First-principles data

r2SCAN+rVV10 gives the 180° DW on (100) in o-ZrO$_2$ (Pca21) (tetragonal pattern retained, polar layers in registry, ε$_a$ = -3% and ε$_b$ = 0% normal to the polar axis) (remark: not checked against measurements) a γ$_{DW}$ of 197 mJ/m², an E$_m$ of the whole wall for one step, with O retained in its cation tetrahedron of 39.5 mJ/m², a critical field for rigid domain-wall motion at 0 K with oxygen remaining in its cation tetrahedron of 3.7 MV/cm, a change of P across the DW, with O remaining inside its cation tetrahedron of 115.8 μC/cm2 and a domain-wall expansion (wall-normal) of 0 pm.

HSE06 ΔSCF on r2SCAN+rVV10 geometries gives an N atom (in C8H21N3Ta; bonded to C and Ta) of the adsorbed product of the step N-Ta(NtBu)(NEt2)2* + NH3 → N-Ta(NtBu)(NH2)(NEt2)* + HNEt2 (earlier: Ta(NtBu)(NEt2)3 binds at N-H and loses NEt2 as HNEt2) on β-Si$_3$N$_4$(0001) slab terminated by 6.0 NH$_2$ and 6.0 NH per square nanometer of surface (0.67 nm⁻² coverage) (remark: not checked against measurements; the product may have lower forms) a core-level N 1s binding-energy shift (relative to N bonded to C and Ta in gaseous Ta(NtBu)(NEt2)3) of -0.69 eV.

detailed balance with unit sticking on optB88-vdW//rev-vdW-DF2 predicts that Rh(acac)(cod) adsorbed on Rh(211) (acac: acetylacetonate, cod: 1,5-cyclooctadiene) (remark: the same calculation in rev-vdW-DF2 missed its lab check on binding energies) has a desorption rate constant at 200 °C, log10(k/s⁻¹) of -18.3, a desorption rate constant at 300 °C, log10(k/s⁻¹) of -11.8 and a desorption rate constant at 400 °C, log10(k/s⁻¹) of -7.2.

r2SCAN on HSE06 geometries gives a niobium-for-hafnium substitution next to a hydrogen interstitial defect in monoclinic hafnium dioxide (charge +1, spin 1/2, about C1 symmetry, nucleus: Hf with 7 O at 2.04 to 2.24 Å, 3.38 Å from the atom with the most spin) a ∫(ρ↑ − ρ↓) dV over the atom's Voronoi cell of 0.008 electrons.

r2SCAN+rVV10 gives an isolated Zn adatom on a 1T-ZrS$_2$ monolayer (remark: may depend on the cell and k-mesh) a d$_{TS}$(ad–S), shortest, lowest-barrier hop of 2.38 angstrom, a z$_{TS}$ − z$_{top}$(clean) for the lowest-barrier hop of 1.52 angstrom, a Bader charge at the transition state for the most favourable hop of 0.61 e and an adatom spin moment magnitude (Hirshfeld) at the lowest-barrier hopping saddle point of 0.64 μ_B.

PBEsol + Kubo-Greenwood predicts that O atoms randomly occupying interstitial sites in trinickel aluminide (space group Pm$\bar{3}$m, cubic) (2.9 for every 100 sites of the host lattice, starting from ferromagnetic order, stationary atoms, mean over transport directions, conductivities of both spins summed) (remark: not checked against measurements; spin mixing could raise it; any ferromagnetism of this host is weak, and may not be real) has an electrical resistivity in the T → 0 limit of 84.5 μΩ-cm and a ratio of residual resistivity ρ$_0$ to defect content of 29 μΩ cm per % of sites.

r2SCAN predicts that Sn$_{i}$ migration in bixbyite scandium(III) oxide (path: the lowest for long-range travel, charge +4) (remark: not checked against measurements) has an activation barrier for hopping of 2.51 eV.

rev-vdW-DF2 predicts that the PtSSe-on-PtS$_2$ bilayer, with the PtSSe layer ordered Se-Pt-S upward, going from AbC AcB to AbC BaC stacking by sliding (registry given bottom first, anions in caps, strained to a shared lattice constant a) (remark: not checked against measurements) has an a of 3.585 angstrom, a change in the electrostatic potential offset (upper vacuum plateau minus lower) of -191.2 mV and a switchable 2D polarisation (half the magnitude of the change in vertical dipole per unit area) of 0.846 pC/m.

r2SCAN with HSE06 band edges predicts that an erbium-for-tantalum substitution in orthorhombic tritantalum pentanitride (Wyckoff position 4c, coordinated by 6 N at an average distance of 2.08 Å) (remark: a further charge may be stable) has a maximum stable charge state of 3 e.

PW6B95-D3(BJ)//ωB97X-D3(BJ) predicts that the protolytic cleavage of a ligand from PtF6 by (CH3)2NNH2 yielding Pt(CH3N(CH3)NH)F5 and HF in the gas phase (remark: the same calculation in ωB97M-V missed its lab check on activation energies; one step's saddle wasn't found in DFT; strong spin-orbit coupling is left out) has a ΔH$_{TS}$ (298 K, singlet, step 2 of 2, vs. separated reactants) of -417.9 kJ/mol.

RPBE//r2SCAN+rVV10 gives the reaction Ni* + 4 PF3(g) → Ni(PF3)4(g) at the added Ni atom (originally bonded to 3 Ni) on Ni(111) with an adatom (1.30 nm² surface cell) (remark: not checked against measurements) a total reaction energy per atom removed of -2.39 eV.

r2SCAN+rVV10 with HSE06 band edges predicts that Hf on Cd's site in Mg3CdTe4 (space group P-43m) (an ordered alloy, in the growth that favours it most, with chemical potentials relative to the elements of -0.87 eV for Hf and 0 eV for Cd) (remark: not checked against measurements) has a defect formation energy at the valence band maximum (q = +2) of -0.89 eV, a defect formation energy at the valence band maximum (q = +1) of 0.59 eV, a defect formation energy at the valence band maximum (q = 0) of 2.88 eV, a defect formation energy at the valence band maximum (q = -1) of 6.00 eV, a defect formation energy at the valence band maximum (q = -2) of 9.08 eV and a defect formation enthalpy with the Fermi energy at midgap of 1.86 eV.

harmonic transition-state theory on optB88-vdW//rev-vdW-DF2 gives the elementary step Ru(CO)$_4$* → Ru(CO)$_3$* + CO* on RuAl(110) with mixed Al/Ru termination (remark: the same calculation in rev-vdW-DF2 missed its lab check on barriers; a bond is so stretched that an adsorbate may be little more than its pieces; a ligand is bound by another atom than usual; the barrier may be far too high, as the path may not begin at the reactant's lowest pose; it probably has a faster way to split; the saddle is mainly another motion than the bond's breaking; further bonds break past the saddle) a log₁₀ of the forward rate constant k$_f$ (s⁻¹) at 200 °C of 9.1, a log₁₀ of the forward rate constant k$_f$ (s⁻¹) at 300 °C of 10.1 and a log₁₀ of the forward rate constant k$_f$ (s⁻¹) at 400 °C of 10.8.

r2SCAN with semicore states gives an O atom (bonded to 2 In and 1 Ga at 1.83 to 2.19 Å) in In-Ga-O in the amorphous phase (In:Ga at. ratio 2:1) (quenched, defect-free, sample ID 3) (remark: such values missed their lab check; a learned potential made the glass) a ¹⁷O C_Q of 5.33 MHz.

rev-vdW-DF2 predicts that the band of the bend of OH bonded to Si (mixed with the Si-O stretch of OH bonded to Si; motion of the slab's own bonds; 2 modes per cell) at the reacting site before the step O-H* + SiMe3(NC4H8) → O-SiMe2(NC4H8)* + CH4 on (101) surface of α-cristobalite SiO$_2$ with 4.9 Q³ silanols/nm² (cell area 1.6 nm²) (remark: such values missed their lab check in r2SCAN+rVV10) has an intensity-weighted mean harmonic frequency of 976 cm-1.

HSE06 predicts that an N atom (bonded to 1 H at 1.03 Å, 2 Si at 1.90 to 1.91 Å and 1 Ga at 2.12 Å; 4.0 Å from the defect's centre; 1.4 Å into the amorphous Si3N4 from the interface at the metal face (0001) of Al0.25Ga0.75N) at a Ga dangling bond (backed by three N) (charge +1; 1.1 Å into the Al0.25Ga0.75N from the interface at the metal face (0001) of Al0.25Ga0.75N) in a stack of Al$_{0.25}$Ga$_{0.75}$N/Si$_3$N$_4$ heterostructure formed on the polar surfaces of Al$_{0.25}$Ga$_{0.75}$N (remark: one small model of the interface) has a ground-state intrinsic atomic orbital charge q$_{IAO}$ of N of -0.85 e.